ZrTi2N4 (space group Cmcm, #63), Sb substitutional on Ti (Sb(Ti)), dopant: Sb, 12.5%
functional: r2SCAN+D3(BJ)
density of states within about 0.4 eV of the Fermi level: 0.073 states/eV per atom

HfNbNiSi2 (space group C2/m, #12), neutral interstitial Hf (Hf(i)), 30-atom simulation cell
functional: r2SCAN+SOC
density of states within about 0.4 eV of the Fermi level: 0.423 states/eV per atom

ordered Sr0.5Ca0.5Pd2In (space group P-6m2, #187)
functional: mBEEF
density of states within about 0.4 eV of the Fermi level: 0.445 states/eV per atom

ScRuCo2C (space group P4/mmm, #123)
functional: LDA (VWN)
density of states within about 0.4 eV of the Fermi level: 0.660 states/eV per atom
spin polarisation near the Fermi level: -15.14 %
largest spin moment on one atom: 0.363 μB